the reaction SiH3SiH2SiH2* → SiH3SiH2* + SiH2* on Ni/Si-terminated NiSi(010) (axes b < a < c) by harmonic transition-state theory on RPBE//rev-vdW-DF2 (remark: the barrier may be far too high, as the path may not begin at the reactant's lowest pose) → 300 °C reverse rate constant per site at unit coverages, log10(k/s⁻¹) 2.0
GaAlAs2 (P-4m2) with Zn on 12.5% of the Ga sites (1.4×10²¹ cm⁻³), ordered alloy, periodic array of neutral dopants, at the undoped r2SCAN lattice, no spin-orbit coupling by DFT (r2SCAN) (remark: not checked against measurements) → E(lowest split CBM level, doped) − E_CBM(undoped) 0.070 eV, Bloch spectral weight of the lowest-lying level of the split CB edge 50 %, dopant-induced shift of the second-lowest CBM sublevel 0.291 eV, spectral weight of the second-lowest CBM-derived level 46 %
an adlayer of atomic H on Al-terminated Ni2Al3(10-11), 1.21 nm² cell by rev-vdW-DF2 → φ (coverage 0.8 nm⁻²) 4.05 eV, Bader net charge per adsorbed species (mean) at 0.8/nm² -0.72 e, φ (coverage 4.1 nm⁻²) 4.92 eV, Bader net charge per adsorbed species (mean) at 4.1/nm² -0.70 e, φ (coverage 10.8 nm⁻²) 4.69 eV, Bader net charge per adsorbed species (mean) at 10.8/nm² -0.79 e
β-Si3N4 [P63/m], C on Si's site next to Hf on Si's site, charge +1, spin 1/2, about C1 symmetry, nucleus: N with 2 Si at 1.70 to 1.71 Å and 1 Hf at 1.99 Å, 2.67 Å from the atom with the most spin by hybrid DFT (HSE06) → isotropic hyperfine parameter A_iso of ¹⁴N 10.4 MHz, dipolar hyperfine coupling T of ¹⁴N (A∥ = A_iso + 2T) 6.46 MHz, spin density integrated over the atom's Voronoi cell 0.115 electrons, spin-up minus spin-down s occupation in the atom's PAW sphere 0.005 electrons, l = 1 component of the spin population in the atom's PAW sphere 0.083 electrons